Calculated properties

According to CCSD(T)//ωB97X-D3(BJ), the protonolysis reaction WCl6(g) + PH3(g) → W(PH2)Cl5(g) + HCl(g) (remark: the same calculation in ωB97M-V missed its lab check on transition metals' reaction enthalpies) has a ΔH_rxn at 298 K of 38.3 kJ/mol.
According to CCSD(T)//ωB97X-D3(BJ), the gas-phase abstraction Al(CH3CH(CH3)O)(CH3)2 + Cl → Al(CH3CH(CH3)O)(CH2)(CH3) + HCl has a ΔH_rxn at 298 K of -15.7 kJ/mol.
At the r2SCAN-D4//ωB97X-D3(BJ) (ωB97X-V for some structures) level, the gas-phase reaction Ru(C6H6) + Si(OH)4 → RuH(OSi(OH)3)(C6H6) (second reactant: a molecular model of a silanol, in a model with no Si-H; surface modeled: silica) (remark: not checked against measurements; the new group bends back onto the metal, which a surface may not allow) shows a ΔH_rxn at 298 K of -212.7 kJ/mol.
At the CCSD(T)//ωB97X-D3(BJ) level, the gas-phase protolysis Si(CH3)4 + CH3SH → Si(CH3)3(SCH3) + CH4 shows a ΔH_rxn at 298 K of -65.1 kJ/mol.
According to PBE0-D3(BJ)//ωB97X-D3(BJ), the gas-phase oxidative-addition pathway from CoCl2 + CH3OH to CoH(CH3O)Cl2 (remark: the same calculation in ωB97M-V missed its lab check on transition metals' reaction enthalpies; a species has a lower, rearranged form; a species is a high-lying doublet, not what would really form) has a ΔH_rxn at 298 K of 214.0 kJ/mol.
At the PW6B95-D3(BJ)//ωB97X-D3(BJ) level, the gas-phase oxidative addition Ir(hfac)(CO) + CH3OH → IrH(CH3O)(hfac)(CO) (hfac: hexafluoroacetylacetonate) (remark: the same calculation in ωB97M-V missed its lab check on transition metals' reaction enthalpies) shows a ΔH_rxn at 298 K of -116.5 kJ/mol.
At the r2SCAN-D4//ωB97X-D3(BJ) level, the gas-phase ligand exchange NbCl5 + In(CH3)3 → Nb(CH3)Cl4 + In(CH3)2Cl (remark: not checked against measurements) shows a ΔH_rxn at 298 K of -40.0 kJ/mol.
According to PBE0-D3(BJ)//ωB97X-D3(BJ), the gas-phase abstraction MoCp2Cl2 + SiCl3 → MoCp2Cl + SiCl4 (remark: the same calculation in ωB97M-V missed its lab check on transition metals' reaction enthalpies) has a ΔH_rxn at 298 K of -163.2 kJ/mol.